{"compound": "amorphous SiO2 with 4.1 OH per nm²", "system": "band of the symmetric N-C stretch of CH3 bonded to N (mixed with the rock of CH3 bonded to N; one mode per cell) at the reacting site after the step O-H* + SiMe3(NMe2) → O-SiMe2(NMe2)* + CH4, 1.5 nm² cell", "method": "r²SCAN+rVV10", "remark": "such values missed their lab check in r2SCAN+rVV10; one small patch, and a learned potential made the glass; noisy force constants; the product may have lower forms", "harmonic wavenumber [cm-1]": 953, "harmonic wavenumber with D in place of H [cm-1]": 828}
{"compound": "gas-phase ion-pair formation e⁻ + SiH3(OMe) → SiH3⁻ + OCH3⁺ (rearranged) + e⁻", "method": "ωB97M-V//ωB97X-D3(BJ)", "remark": "not checked against measurements", "thermochemical threshold energy at 0 K [eV]": 10.41}
{"compound": "Sn occupying Mo sites at a symmetric tilt boundary in C11b MoSi2 (boundary plane (112), tilt axis [1-10])", "system": "areal solute density 4.89 atoms/nm²", "method": "r²SCAN", "remark": "the solute changed the boundary's structure", "shortest Sn-Si distance [Å]": 2.83, "Bader charge of the Sn solute [e]": 0.50, "expansion normal to the boundary, relative to the clean one [Å]": 0.85}
{"compound": "cubic ScN", "space_group": "Fm-3m, #225", "system": "coherent (111) twin boundary with cations at the boundary plane, periodic images 28 Å apart", "method": "r²SCAN", "remark": "not checked against measurements", "calculated band gap narrowing [eV]": 0.060, "valence band edge relative to the perfect crystal's [eV]": 0.034, "conduction band edge relative to the perfect crystal's [eV]": -0.027}